DFT results

CoTe2 (P-3m1) by RPBE + Boltzmann transport with electron-phonon scattering (remark: the same calculation in r2SCAN missed its lab check; without dispersion, so weakly bound layers or chains may lie too far apart) => ρ<sub>ph</sub> along the a axis at 295 K 30.1 uOhm cm, ρ<sub>c</sub>(295 K), phonon-limited 79.0 uOhm cm, resistivity due to phonon scattering at T = 295 K (1/σ<sub>avg</sub>, with σ averaged over directions) 37.9 uOhm cm, phonon-limited electron mean free path at 295 K, calculated as ρλ divided by the phonon-limited resistivity 4.36 nm
LaAu2 (P6/mmm) by RPBE + Boltzmann transport with electron-phonon scattering (remark: the same calculation in r2SCAN missed its lab check; the lattice has imaginary phonons at 295 K in one or more functionals; the phonons aren't converged) => ρ<sub>ph</sub> along the a axis at 295 K 30.5 uOhm cm, ρ<sub>c</sub>(295 K), phonon-limited 43.5 uOhm cm, resistivity due to phonon scattering at T = 295 K (1/σ<sub>avg</sub>, with σ averaged over directions) 33.8 uOhm cm, phonon-limited electron mean free path at 295 K, calculated as ρλ divided by the phonon-limited resistivity 3.78 nm